DFT results

Q: What does ωB97X-D3(BJ) give for the product complex of the gas-phase reaction Hf(CH3)2Cp2 + HOSiH2OSiH2OH → Hf(OSiH2OSiH2OH)(CH3)2Cp + CpH (singlet; path: direct proton transfer from the second OH; second reactant: a molecular model of a pair of neighbouring silanols; surface modeled: silica)?
A: The Hf–C separation for the bond that undergoes scission in the reaction is 3.98 Å, the Hf–C Mayer BO (bond cleaved in the reaction) is 0.00, the H-O distance (shorter bond that the reaction breaks) is 3.00 Å, the H-O Mayer bond order (shorter bond that the reaction breaks) is 0.00, the H-O distance (longer bond that the reaction breaks) is 3.42 Å and the H-O Mayer bond order (longer bond that the reaction breaks) is 0.00.

Task: estimate the DFT-r2SCAN result for an O atom (bonded to 4 In; 3.66 Å from the defect) at an O vacancy holding one H (charge +1; as H on metal; the missing O was bonded to 3 In and 1 Ga; nearest metals In at 2.2 Å, In at 2.2 Å, In at 2.2 Å, Ga at 2.3 Å and Ga at 4.0 Å) in amorphous InGaO_x (In/Ga = 2/1) (remark: not checked against measurements; a learned potential made the glass; without the cell's charged background, about 0.2 eV higher per unit of positive charge; with the core hole its sign may differ).
Answer: initial-state ΔBE(O 1s) vs. the O mean in the defect-free film -0.14 eV and O 1s binding energy shift in the initial-state approximation, relative to the same atom without the defect -0.04 eV

Q: What does rev-vdW-DF2 give for an ordered monolayer of the thiol C8H18S (R-SH → RS* + ½ H2, R = octyl) on bare Cu(110) surface (molecules packed at 3.72 per nm², 1 to a cell) (remark: not checked against measurements)?
A: The φ (uncoated substrate) is 4.73 eV.

Q: What does DFT-r2SCAN give for titania [#141] (anatase, uniaxial-stress tensile loading along [100]) (remark: past the first instability in r2SCAN)?
A: The ΔV/V0 at 5% tensile strain is 1.8 %, the ΔV/V0 at 7.5% tensile strain is 3.2 %, the ΔV/V0 at 10% tensile strain is 4.8 %, the ΔV/V0 at 12.5% tensile strain is 6.7 %, the ΔV/V0 at 15% tensile strain is 8.7 % and the ΔV/V0 at 17.5% tensile strain is 10.7 %.

Task: estimate the HSE06 ΔSCF on r²SCAN+rVV10 geometries result for a C atom (bonded to H, 2 C and Pt) of intact adsorbed Pt(MeCp)Me3 on amorphous InGaZnO4 surface at a coverage of 6.9 OH per nm² (surface coverage 0.86 nm⁻²) (remark: not checked against measurements; one small patch, and a learned potential made the glass; the surface is metastable, as it has a lower form; partly dissociated, with a bond stretched by over 18%; a bond of the surface opens).
Answer: core-level C 1s binding-energy shift (relative to C bonded to H, 2 C and Pt in gaseous Pt(MeCp)Me3, 1.42, 1.43 and 2.33 Å from its heavy neighbours) -1.39 eV

Task: estimate the DFT-HSE06 result for the (Nb_Zr–V_O) defect complex in m-zirconium oxide (charge 0, spin 1/2, on the O site with 4 Zr at a mean 2.21 Å, about C1 symmetry, nucleus: Zr with 6 O at 2.03 to 2.31 Å, 3.35 Å from the atom with the most spin).
Answer: ∫(ρ↑ − ρ↓) dV over the atom's Voronoi cell -0.004 electrons, local s-channel spin population (PAW-sphere projection) -0.001 electrons and atomic d spin population ρd (PAW sphere) 0.001 electrons

Task: estimate the DFT-r2SCAN result for a Si dangling bond (backed by three Si, a centre of the Pb family) near the interface of SiO2 on Si0.75Ge0.25(110) with the in-plane lattice parameter of the Si0.75Ge0.25 fixed to that of Si (0.7 Å into the Si0.75Ge0.25 from interface 2, total charge 0, reaction: Si• + HF → Si-F + H) (remark: one path at one site in one model; the released atom ends up bonded, not free; not checked against measurements).
Answer: forward activation energy 0.94 eV, Ea,rev 1.23 eV and ΔE_rxn -0.29 eV

Q: What does RPBE//rev-vdW-DF2 give for adsorbed CH2OH on Rh(211) with preadsorbed CO at 9.4 per nm² (surface cell area 1.07 nm²) (remark: the same calculation in rev-vdW-DF2 missed its lab check on clean surfaces)?
A: The ΔE_form with CH4, H2O and H2 gases as the energy reference is 2.74 eV and the coverage-induced change in adsorption energy from the clean surface (positive if weaker) is 1.39 eV.

Q: What does DFT-r2SCAN give for an O atom (bonded to 2 Ga and 1 Zn; 3.86 Å from the defect) at interstitial H (charge -1; as H on metal; nearest metals Zn at 1.7 Å, Zn at 1.8 Å, Zn at 1.9 Å, Zn at 2.6 Å and Zn at 3.3 Å) in amorphous GaZnO_x (Ga/Zn = 1/2) (remark: such values missed their lab check; a learned potential made the glass; usually not the lowest form at this charge)?
A: The ¹⁷O C_Q is 4.71 MHz and the quadrupole asymmetry parameter η is 0.40.

Task: estimate the HSE06 on r²SCAN geometries result for a Ga atom (bonded to 4 O; 3.89 Å from the defect) at interstitial H (charge -1; as a hydroxyl; nearest metals Ga at 2.5 Å, Ga at 2.7 Å, In at 2.7 Å, In at 2.7 Å and Zn at 2.8 Å) in a-In–Ga–Zn–O with cation ratio In:Ga:Zn = 1:4:1 (remark: such values missed their lab check; a learned potential made the glass; metals trap two of the electrons, and in HSE06 such forms are almost never as stable as charge +1; includes a lasting rearrangement of the glass).
Answer: ⁷¹Ga QCC (C_Q) 15.5 MHz

Q: What does DFT-HSE06 give for the (Si_Hf–Si_Hf) defect complex in hafnium orthosilicate [#141] (charge -1, spin 1/2, about C1 symmetry, nucleus: Si with 4 O at 1.67 to 2.07 Å, part of the defect and with the most spin) (remark: this charge is never the stable one; the isotropic part lacks core polarization)?
A: The ²⁹Si A-tensor principal component of least magnitude is -1588 MHz, the ²⁹Si hyperfine parameter A2 (principal values ordered by magnitude) is -1590 MHz and the silicon-29 hyperfine interaction along the principal axis of strongest coupling is -1758 MHz.

Task: estimate the HSE06 on r²SCAN geometries result for Mo-substituted cubic SrTiO3 (Pm-3m) ([Mo] = 2.1×10²¹ cm⁻³, 12.5% of Ti sites) (neutral dopants arranged periodically, fixed undoped r2SCAN cell, without spin-orbit interaction) (remark: not checked against measurements; unreliable, as the coarse k-mesh may polarize the carriers falsely; its carriers are neither clearly free nor bound).
Answer: total magnetic moment per dopant 2 Bohr magnetons, local spin moment m_Mo 1.41 Bohr magnetons and moment carried by the atoms neighbouring molybdenum 0.02 Bohr magnetons

Q: What does DFT-r2SCAN give for the Li_Si defect in titanium disilicide [#63] (lowest-energy inequivalent site) (remark: not checked against measurements)?
A: The solution energy of Li relative to bulk Li and bulk Si is 0.03 eV.

Task: estimate the HSE06 ΔSCF on r²SCAN+rVV10 geometries result for a Cl atom (bonded to Ta; Cl-Ta 2.26 Å; one of 2 alike) of intact adsorbed TaCl5 on fluorinated (-111) facet of m-HfO2 (θ_F = 18.3 nm⁻²) (surface coverage 0.76 nm⁻²) (remark: its lab check passed, but had no case like this; the surface is metastable, as it has a lower form; partly dissociated, with a bond stretched by over 18%; a bond of the surface opens).
Answer: Cl 2p3/2 BE (vs. E_vac of the adsorbate-free surface, one-point calibration to experiment) 206.57 eV

Task: estimate the HSE06-D3(BJ)//r²SCAN+rVV10 result for the etch step (*Ge)GeCl3 + H(g) → *Ge• + GeHCl3(g) (H• breaking the last Ge-Ge back bond; once the site has reacted with 2 Cl2) on (2×1)-reconstructed Si0.5Ge0.5(100) surface with each dimer atom terminated by one chlorine atom (at a site with one Ge that starts bonded to Cl at 2.17, Cl at 2.17, Cl at 2.19 and Ge at 2.57 Å, whose 2.57 Å bond breaks, 1.22 nm² cell) (remark: this method missed its lab check on barriers; a lower path may exist; includes the strain of a crowded layer; one random arrangement of the alloy; semilocal DFT tends to lower or remove radicals' barriers).
Answer: energy barrier from the adsorbed reactants to the transition state 0.35 eV, relative TS energy (separated reactants = 0) 0.32 eV and effective barrier (largest energy rise from an earlier to a later state along the pathway, including desorption) 0.42 eV

Task: estimate the HISS result for molybdenum on the silicon site near the a-SiO2/1L-MoS2 interface (3.1 Å into the amorphous SiO2 from interface 2, at a site bonded to 4 O, Fermi level at the VBM of monolayer MoS2, against bcc Mo and Si) (remark: one site in one model; a hybrid's energy for a metal is a doubtful reference; not checked against measurements).
Answer: E^f (q = +1) 3.52 eV

Q: What does optB88-vdW//rev-vdW-DF2 give for the cyclo[CH2CH2CH2CH2CH2] surface species on platinum (111) (remark: the same calculation in rev-vdW-DF2 missed its lab check)?
A: The E_ads (negative if bound) is -0.73 eV and the formation energy with CH4(g) and H2(g) as reference states is 2.75 eV.

Q: What does optB88-vdW//rev-vdW-DF2 give for a SiH3N(CH3)2 adsorbate on Si-terminated NbSi2(10-12) bearing 6.5 Br atoms nm⁻² (surface cell area 1.53 nm²) (remark: the same calculation in rev-vdW-DF2 missed its lab check on clean surfaces; the surface itself rearranges; an adsorbed state may be short-lived; it may split as it lands; it binds differently on the clean surface)?
A: The coverage-induced change in adsorption energy from the clean surface (positive if weaker) is 0.98 eV.

Task: estimate the DD-PBE0 on HSE06 geometries result for the (Au_Si–Sb_Si) defect complex in diamond cubic elemental silicon (charge 0, spin 1, about C3v symmetry, nucleus: Si with 4 Si at 2.35 to 2.37 Å, 3.83 Å from the atom with the most spin, mean of 6 alike) (remark: the ground state is unsure).
Answer: ∫(ρ↑ − ρ↓) dV over the atom's Voronoi cell 0.041 electrons

Task: estimate the DD-RSH-CAM result for the Cd_Zn defect in zinc-blende ZnTe.
Answer: only stable charge state q 0.00 e

Task: estimate the DFT-r2SCAN result for the (Al_Y–Hf_Y) defect complex in cubic yttrium(III) oxide (charge +1, C1 symmetry, local vibrational mode: the 2nd highest of 2 found about its light atoms, mostly of atoms other than the defect's Al) (remark: its lab check passed, but had no case like this; the structure may be metastable in r2SCAN).
Answer: harmonic isotopic shift on replacing ¹⁶O with ¹⁸O at a site 1.82 Å from the defect's Al -17.4 1/cm

Q: What does rev-vdW-DF2 give for subsurface interstitial O under the Co/Si-terminated CoSi2(110) surface (the most weakly bound atom of an adsorbed layer of 9.9 O atoms/nm² (8 per cell), with the others left on the surface, most stable site up to 2.15 Å deep) (remark: metastable, as a structure with a displaced host atom lies lower)?
A: The height of the oxygen atom over the uppermost atoms of the pristine surface is -0.82 Å, the closest oxygen–silicon contact distance is 1.66 Å, the closest oxygen–cobalt contact distance is 1.98 Å, the distance between O and its nearest O neighbour in the adsorbed layer is 2.61 Å and the QTAIM charge of O is -1.57 e.

Q: What does rev-vdW-DF2//r²SCAN+rVV10 give for the reaction H2O(g) → O(surface) + H2(g) on bare GaAs(110) following oxygen adsorption, 26.6 × 10¹⁴ cm⁻² O added (1.35 nm² surface cell) (remark: r2SCAN+rVV10 missed its lab check on metals; a rebuilt layer, which a real surface needn't reach)?
A: The mean reaction energy between zero coverage and this coverage is 0.06 eV.

Task: estimate the rev-vdW-DF2 result for magnesium cluster containing 4 atoms on alpha-cristobalite SiO2(101), single silanol density 4.9 per nm² (lowest-energy geometry found, no chemical reaction with the support) (remark: the same calculation in r2SCAN+rVV10 missed its lab check).
Answer: energy gain per atom on clustering of isolated adatoms (positive if clustering is favourable) 0.28 eV, energy per atom above the bulk-metal reference 0.92 eV, Eb = (E_slab + n E_atom − E_cluster/slab)/n 0.45 eV and E_2 + E_2 − EN (adsorbed clusters, N the total number of atoms) 0.93 eV

Q: What does rev-vdW-DF2//r²SCAN+rVV10 give for the etch step *NbO + *F → NbOF(g) (the Nb is an adatom, and takes F from the terrace) on Nb(110) with a terrace F coverage of 0.8 nm⁻² (1.23 nm² surface cell) (remark: not checked against measurements; a higher saddle may lie on the way; its electronic state is in doubt)?
A: The Ea is 0.32 eV.

Q: What does RPBE on r²SCAN geometries give for zinc in place of an tantalum atom in amorphous Ta39Al14N47 (unweighted average over sites) (remark: not checked against measurements; a learned potential made the glass)?
A: The E_sub with μ_Zn and μ_Ta set to the bulk elements is 1.77 eV.

Task: estimate the rev-vdW-DF2 result for the reaction cyclo[CH2CH2CHCHCH]* → CpH* + H* on Si-terminated ZrSi2(021) (axes c < a < b) (remark: this method missed its lab check).
Answer: reaction barrier measured from the adsorbed reactant 1.10 eV

Q: What does r²SCAN ΔSCF give for Sc on Al's site next to interstitial H in wurtzite AlN [P63mc] (charge -1, atom: N with 3 Al at 1.83 to 1.88 Å and 1 Sc at 2.07 Å, 2.1 Å from the defect) (remark: such values missed their lab check)?
A: The N 1s BE shift vs. pristine crystal is -1.22 eV, the initial-state contribution to the N 1s core-level shift relative to the perfect crystal is -1.08 eV and the final-state contribution to the N 1s core-level shift relative to the perfect crystal is -0.14 eV.

Task: estimate the DFT-PBEsol result for interstitial O diffusion along the Σ5 (310)[001] symmetric tilt boundary of CsCl-type RhAl (remark: not checked against measurements).
Answer: E_segr vs the same defect in bulk RhAl (<0 = bound) -2.74 eV

Q: What does r²SCAN+rVV10 give for a shorted capacitor of wurtzite Al0.67Sc0.33N (0001) between Pt(111) electrodes (8 cation planes thick, ordered alloy with zigzag chains of the rarer cation, fcc Pt strained to fit the film, abrupt single-domain model, with Mo in place of the metal of the electrode's first plane at its top interface, polarized away from the top interface) (remark: not checked against measurements; an electrode reconstructed)?
A: The zero-field out-of-plane polarisation of the structure at the film centre, referenced to the layered hexagonal structure is 114.0 μC cm⁻², the displacement field D in the middle of the film is 118.2 μC cm⁻² and the out-of-plane strain at the film centre with respect to bulk constrained to the same in-plane lattice is 1.0 %.

Task: estimate the r²SCAN+rVV10 result for S adsorbed on clean W(110), coverage 7.1 nm⁻² (0.85 nm² surface cell).
Answer: initial mean Bader charge of surface W later bonded to 2 added S -0.07 e, mean net atomic charge (Bader) after modification, surface W with 2 added S neighbours 0.42 e, starting mean length of the surviving W–W back bonds at surface W to which 2 added S will be bonded 2.717 Å and ⟨d(W–W)⟩ of the intact back bonds after modification for surface W bonded to 2 of the added S atoms 2.743 Å

Q: What does HSE06 ΔSCF on r²SCAN+rVV10 geometries give for a C atom (in C4H13AlNO; bonded to 3 H and C) of the adsorbed product of the step O-AlH2(NEtMe2)* + H2O → O-AlH(OH)(NEtMe2)* + H2 (earlier: AlH3(NEtMe2) binds at O-H and loses H as H2) on α-Al2O3 (0001) (hydroxylated, bridging OH: 15.3 nm⁻²) (surface coverage 0.73 nm⁻²) (remark: not checked against measurements; the product may have lower forms)?
A: The core-level C 1s binding-energy shift (relative to C bonded to 3 H and C in gaseous AlH3(NEtMe2)) is -1.84 eV.